Computed values

Within GGA-PBEsol, Pb₄MgSe₃Te₂ [R3̄m] is found to have an E_f of -0.6 eV atom⁻¹.

ordered Ba₀.₅Ca₀.₅CdBi₂ [Imma] was studied in vdW-DF2 (remark: doubtful: it includes the strain energy of another functional's geometry), where its E_f equals -0.4 eV atom⁻¹.

Within LAK, BaCu₃O₄ [Pm3̄n] (remark: doubtful: it includes the strain energy of another functional's geometry) is found to have an E_f of -1.2 eV atom⁻¹.

Within r²SCAN, Cr2Zn2CoNi [Amm2] (remark: doubtful: a missing or small moment may come from starting with too little spin, or none) is found to have an E_f of 0.2 eV atom⁻¹.

Within r²SCAN, HfCr₂C₂ [R3̄m] (remark: doubtful: a missing or small moment may come from starting with too little spin, or none) is found to have an E_f of -0.2 eV atom⁻¹.

ScAuSn [P6₃/mmc] was studied in r²SCAN, where its E_f equals -0.6 eV atom⁻¹.

CdZrF6 [R-3] was studied in GGA-PBEsol, where its E_f equals -3.2 eV atom⁻¹.

Within BEEF-vdW, MgCd2SSe2 [Imm2] is found to have an E_f of -0.9 eV atom⁻¹.